DFT results

O vacancy with added N near the amorphous HfO2/amorphous In3GaZn2O8 interface, z = 6.4 Å into amorphous In3GaZn2O8, with z = 0 at interface 1; r2SCAN (remark: one site in one model; a metastable level in HSE06; the glass itself may hold the carrier; includes a wider rearrangement of the stack; the same calculation in HSE06 missed its lab check); transition level above valence band of amorphous In3GaZn2O8 (+1/0) 0.34 eV
adsorbed SiHCl2 on the Si-terminated (111) surface of CoSi2 at a preadsorbed Si coverage of 16.1 atoms nm⁻², slab cell with a surface area of 1.12 nm²; rev-vdW-DF2; shortest bond from adsorbate Si to surface Si 2.36 Å; Cl-Si bond length within the adsorbate 2.07 Å; Si-H bond length within the adsorbate 1.49 Å
alpha-Ta, substitutional Cu; RPBE (remark: the same calculation in PBEsol missed its lab check); isotropic principal value of the elastic dipole (positive if it expands the crystal) -5.9 eV
rutile TiO2 with 1 Ti replaced by Si in a supercell of 8 formula units, (001) epilayer with +2% biaxial strain, sp. gr. C2; r2SCAN+rVV10 (remark: not checked against measurements); effective coordination number of Si 5.2; largest displacement of Si from its ideal site 0.19 Å; largest displacement of O from its ideal site 0.18 Å
Pca2_1 ZrO2 (011) slab in vacuum (8 cation layers), polar along c, each face carrying 2 × 2 F in place of 2 O per 38 Å²; PBEsol on r2SCAN+rVV10 geometries (remark: not checked against measurements; includes the effect of the field from its faces' net charge; it may have no barrier to the lower form; rough, as the bare film leaves this phase; only metastable); energy change from the bare film (per O replaced by 2 F, taking up HF and giving off H2O, negative if favorable) -1.741 eV
AlN, Al-site C, defect charge +1, conc. 1E20 cm-3, w/o free-carrier scattering, directional avg.; r2SCAN + T-matrix and Boltzmann transport (remark: this method missed its lab check on dopants that give free carriers; the defect's scattering is probably a little low); lattice thermal conductivity at 300 K (with only the defect's force-constant change) 249 W/(m K)
otherwise H-saturated Si(110) surface, band of the torsion of SiH bonded to Si (mixed with the wag of H bonded to two Si; one mode per cell) at the reacting site after the step Si2H5* → SiH* + SiH4(g) (at two bonded surface atoms (Si-Si2H5 and Si-H)), 1.3 nm² per periodic cell; r2SCAN+rVV10 (remark: the product may have lower forms; less sure, as it couples to atoms that were held); share of the named motion in the band 75 %
the gas-phase dissociative electron attachment e⁻ + Ga(iPr)3 → Ga(iPr)2⁻ + iPr; B2GP-PLYP-D3(BJ)//ωB97X-D3(BJ) (remark: not checked against measurements); thermochemical threshold energy at 0 K 1.69 eV
Si4O5N2/Si(001) stack, O atom (bonded to 2 Si at 1.61 to 1.62 Å with an angle of 148°; 3.0 Å from the defect's centre; 2.6 Å into the amorphous Si4O5N2 from the interface) at an N dangling bond (backed by two Si) with S in place of the N (charge 0; 4.8 Å into the amorphous Si4O5N2 from the interface) in a stack; PBEsol ΔSCF on HSE06 geometries (remark: atoms' shifts narrowly missed their lab check; one small model of the interface); core-level O 1s binding-energy shift (relative to the mean line inside the amorphous Si4O5N2 without the defect) -0.25 eV; initial-state part of the O 1s shift (relative to the mean line inside the amorphous Si4O5N2 without the defect) -0.03 eV; final-state (screening) part of the O 1s shift (relative to the mean line inside the amorphous Si4O5N2 without the defect) -0.22 eV
P21/c HfO2 co-doped with 3.12% Gd and 3.12% Sc on the cation sublattice, charge-compensated by vacancies on 1.56% of O sites, fully relaxed Hf30GdScO63 supercell, one special quasi-random structure; PBEsol (remark: not checked against measurements); shortest edge of the pseudocubic cell 5.114 Å; middle edge of the pseudocubic cell 5.187 Å; longest edge of the pseudocubic cell 5.273 Å
zb-Al0.67Sc0.33N:B with B on 8.33% of cation sites, fully relaxed Al28Sc16B4N48 supercell, one special quasi-random structure; PBEsol (remark: not checked against measurements); energy relative to the wurtzite phase 111.7 meV per formula unit
gas-phase reaction SnH3(iPr) → SnH3 + iPr; CCSD(T)//PBE0-D3(BJ); bond dissociation enthalpy at 298 K 260.4 kJ/mol
Si(nPr)Cl3 adsorbed on bare monoclinic WO3(001), intact molecule, surface coverage 0.92 nm^-2; r2SCAN+rVV10 (remark: at best metastable, as a reacted form is lower in r2SCAN+rVV10); net Bader charge on the adsorbate 0.08 e; vacuum level shift on adsorption -0.33 eV
otherwise clean pseudomorphic Si0.5Ge0.5(001)-2×1 on Si (−2.0% in-plane strain), reaction SiH3* → SiH2* + H* (decomposition of an adsorbed fragment; the group's H moves to a surface Si atom that is three or more bonds from its site, and its Si atom bonds to a surface Ge atom that is two bonds from its site) at the two atoms of one dimer (Si-SiH3 and Si-H), in-plane supercell area 2.36 nm²; rev-vdW-DF2//r2SCAN+rVV10 (remark: r2SCAN+rVV10 missed its lab check on barriers; a spin crossing wasn't calculated; a state with two lone dangling bonds may have a lower, spin-polarized form; a structure isn't fully relaxed; one random arrangement of the alloy; the reference surface relaxed to a lower form); activation barrier 1.17 eV; reverse barrier 0.98 eV
reaction step from Zn(C2H5)* and RuCl4* to Zn(C2H5)Cl* and RuCl3* on the Ru(0001) facet; rev-vdW-DF2 (remark: this method missed its lab check; DFT didn't follow the whole path; a reactant or product has no intact minimum); activation barrier from the separately adsorbed reactants 2.91 eV
gas-phase dissociative electron attachment e⁻ + SiMe3(NiPr2) → SiMe2(NiPr2)⁻ + CH3; B2GP-PLYP-D3(BJ)//ωB97X-D3(BJ) (remark: not checked against measurements); thermochemical threshold energy at 0 K 2.90 eV
amorphous InGaZnO4, O atom (neighbours Ga at 1.98 Å (which has 5 O), In at 2.08 Å (4 O), In at 2.16 Å (6 O), In at 2.32 Å (7 O); 4.0 Å from the defect) at an O vacancy (charge +2; the missing O was bonded to 1 In, 2 Ga and 1 Zn; nearest metals Ga at 2.2 Å, Ga at 2.2 Å, In at 2.3 Å, Zn at 2.7 Å and In at 3.3 Å), 1 eV line broadening, absolute energy scale set by the measured peak of ZnO; r2SCAN with half a core hole (remark: such values missed their lab check; a learned potential made the glass); onset of the O K-edge absorption (where the cross-section reaches 0.25 Mb) 531.53 eV; centroid of the O K-edge absorption (over 528 to 548 eV) 538.99 eV; peak energy of the O K-edge absorption (1st of 3 peaks) 534.0 eV; peak energy of the O K-edge absorption (2nd of 3 peaks) 540.0 eV; peak energy of the O K-edge absorption (3rd of 3 peaks) 542.9 eV
a free-standing (110) film of 6 cation layers cut from tetragonal (P42/nmc) HfO2, indexed on a 3.6 × 3.6 × 5.2 Å cell, with 2 HCl taken up on each face per 26 Å² cell; PBEsol on r2SCAN+rVV10 geometries (remark: not checked against measurements); energy of the crystal that it was cut from relative to the bulk monoclinic (P21/c) phase 134.8 meV per cation
GaAs:Te (F-43m, N_Te = 6.9×10²⁰ cm⁻³, 3.12% of As sites), periodic neutral impurities, r2SCAN lattice of the undoped host, spin-orbit coupling neglected; r2SCAN (remark: not checked against measurements); dopant scattering potential for electrons (rms matrix element times cell volume, between states 0.96 Å⁻¹ apart and 0.42 eV from the band edge) 31 eV Å³
a-Ga-Zn-O (cation ratio Ga:Zn = 2:1), Ga atom (neighbours O at 1.85, 1.85, 1.86 and 1.87 Å; nearest metal Zn at 2.82 Å; 7.81 Å from the defect) at an O vacancy holding one H (charge 0; as H on metal; the missing O was bonded to 2 Ga and 1 Zn; nearest metals Ga at 1.9 Å, Ga at 2.0 Å, Zn at 2.1 Å, Ga at 2.6 Å and Zn at 3.1 Å); LAK on r2SCAN geometries (remark: a learned potential made the glass; this form is never the stable one in HSE06); net s spin on the atom (in its PAW sphere) 0.004 electrons; net p spin on the atom (in its PAW sphere) 0.005 electrons; net d spin on the atom (in its PAW sphere) 0.001 electrons
amorphous SiO2 after drying, with exposed, strained Si and a free OH coverage of 1.4 per nm², reaction PH2(tBu) → PH2* + tBu* (opening one of the surface's Si-O bonds; PH2(tBu) = (tert-butyl)phosphine), in-plane cell area 1.45 nm²; rev-vdW-DF2//r2SCAN+rVV10 (remark: not checked against measurements; one patch of a glass that a learned potential made; the slab has a lower form); reaction energy (from the separated reactants to the adsorbed products, with the surface annealed) -0.72 eV
an adlayer of atomic O on Cu(111), 0.9 nm² cell; rev-vdW-DF2 (remark: the surface itself rearranges; may be far too high, as forms that rebuild the surface were set aside); work function (12.2 per nm²) 6.77 eV; mean Bader charge per adsorbate (12.2 per nm²) -0.87 e
a 2-atom Al cluster on bare cubic TaN(100), distorted, lowest form found, unreacted with the surface; RPBE (remark: the same calculation in r2SCAN+rVV10 missed its lab check; a soft, vacancy-free slab, unlike the real crystal); binding energy per atom against isolated adatoms (positive if bound) 0.12 eV; energy to detach one atom as an isolated adatom 0.24 eV; energy per atom relative to the bulk metal 0.41 eV; binding energy per atom against free atoms (positive if bound) 2.74 eV
w-AlN:Er with Er at 33.3% of cation sites, zero stress, single Al32Er16N48 SQS, lowest-energy unconstrained switching path found, 48 f.u. reversed; r2SCAN (remark: not checked against measurements); switching barrier 35.1 meV per formula unit